Simulation summary

- ZnGa4Al2 (P21/m, no. 11): DFT-r2SCAN intraband plasma frequency 6.75 eV, Fermi-surface rms average of v_F 9.48 ×10⁵ m/s, product of electrical resistivity ρ and carrier mean free path λ 11.1 ×10⁻¹⁶ Ω m², lowest plasma frequency ω_p 5.36 eV, largest principal plasma frequency 7.88 eV, ρ × λ (best axis) 8.55 ×10⁻¹⁶ Ω m²
- Ag2ICl4 (C2/m, no. 12): r²SCAN+rVV10 intraband plasma frequency 1.22 eV, Fermi-surface rms average of v_F 1.49 ×10⁵ m/s, product of electrical resistivity ρ and carrier mean free path λ 55.2 ×10⁻¹⁶ Ω m², lowest plasma frequency ω_p 0.42 eV, largest principal plasma frequency 1.99 eV, ρ × λ (best axis) 21.6 ×10⁻¹⁶ Ω m²